DFT results

TaCo$_{2}$Ni, film, in (100) orientation,, thickness ~9 Å, Ru replacing the outermost Co atoms | HISS (remark: doubtful) | work function: 4.46 eV
W$_{2}$IrRh (P4/mmm) | DFT (PBEsol) | volume per atom: 14.6 Å3/atom